We ran PW91 on the hexagonal BaCuP (11-20) surface [P63/mmc] (slab thickness = 4.2 Å) (remark: doubtful: it includes the strain energy of another functional's geometry) and found that its γ_surf is 0.71 J/m^2.

When the rhombohedral SnSi4C3Ge2 (11-20) surface [R3m] (slab thickness = 5.3 Å) is calculated with PBE, the γ_surf is 0.75 J/m^2.

When the (001) surface of C49 HfSi2 [Cmcm] (9.1 Å film) is calculated with PBE, the γ_surf is 1.49 J/m^2.

When the rhombohedral ordered Cd0.5Hg0.5Se0.5Te0.5 (11-20) surface [R3m] (slab thickness = 4.5 Å) is calculated with AM05, the γ_surf is 0.20 J/m^2.

When the (010) surface of FeNiB2 [P21/m] (7.5 Å film) is calculated with PBEsol (remark: doubtful), the γ_surf is 3.29 J/m^2.

When the (11-20) surface of Sr2AgAuBi2 [P-6m2] (7.4 Å film) is calculated with PET-OMAD-S (machine-learned potential), the γ_surf is 0.69 J/m^2.

We ran PET-MAD-S 1.6 (machine-learned potential) on the orthorhombic PtPdGeSi (100) surface [Pmn21] (slab thickness = 7.2 Å) and found that its γ_surf is 1.36 J/m^2.

Experimentally, HfC (phase not stated) has a mean surface energy of 1.825 J/m² (1773 K, multiphase equilibrium). When the zinc-blende HfC (110) surface (slab thickness = 14.3 Å) is calculated with PBE, the γ_surf is 1.96 J/m^2.

We ran PBE+D4 on the orthorhombic In2GaNAs2 (100) surface [Imm2] (slab thickness = 5.8 Å) (remark: doubtful: it includes the strain energy of another functional's geometry) and found that its γ_surf is 0.68 J/m^2.

We ran RPBE on the orthorhombic AuGa (010) surface [Pnma] (slab thickness = 5.6 Å) (remark: doubtful: it includes the strain energy of another functional's geometry) and found that its γ_surf is 0.56 J/m^2.

When the trigonal CoNiCu (11-20) surface [P3m1] (slab thickness = 3.8 Å) is calculated with EAM (force field), the γ_surf is 2.04 J/m^2.

We ran PET-OMAD-S (machine-learned potential) on the rhombohedral MgAl (11-20) surface [R-3m] (slab thickness = 9.1 Å) and found that its γ_surf is 0.79 J/m^2.